scandium tantalum oxide ScTaO4 [I-4m2]; SevenNet-l3i5+D3(BJ) (machine-learned potential); elastic constant C44 26.94 GPa; VRH Poisson's ratio 0.373; longitudinal sound speed in the polycrystalline material 6.357 km s⁻¹; aggregate shear-wave velocity V_S 2.859 km s⁻¹; Debye temperature derived from elastic moduli 404.9 K
GeN2Zn [R3m]; SevenNet-l3i5 (machine-learned potential); elastic constant C44 66.72 GPa
Pt6TaGeSi [P-6]; PET-OMAD-S (machine-learned potential); elastic constant C44 74.02 GPa; ω_max(Γ) of the simulation cell 330.4 1/cm
indium aluminum oxide InAlO3 [R3c]; SevenNet-l3i5+D3(BJ) (machine-learned potential); elastic constant C44 89.84 GPa; VRH Poisson's ratio 0.264; longitudinal sound speed in the polycrystalline material 7.051 km s⁻¹; aggregate shear-wave velocity V_S 3.993 km s⁻¹; Debye temperature derived from elastic moduli 607.0 K
Co-Cu compound CoCu [R-3m]; EAM (force field); elastic constant C44 51.49 GPa; VRH Poisson's ratio 0.310; longitudinal sound speed in the polycrystalline material 4.994 km s⁻¹; aggregate shear-wave velocity V_S 2.620 km s⁻¹; Debye temperature derived from elastic moduli 387.2 K
chalcopyrite As2MgSi; PBEsol; elastic constant C44 40.99 GPa; VRH Poisson's ratio 0.311; longitudinal sound speed in the polycrystalline material 5.241 km s⁻¹; aggregate shear-wave velocity V_S 2.744 km s⁻¹; Debye temperature derived from elastic moduli 319.5 K
Cd2Hg4S3Te3 [P3m1]; PBEsol (remark: doubtful); elastic constant C44 12.60 GPa; VRH Poisson's ratio 0.376
C4NbSi3 [P3m1]; PET-OMat-S (machine-learned potential); elastic constant C44 64.92 GPa; VRH Poisson's ratio 0.266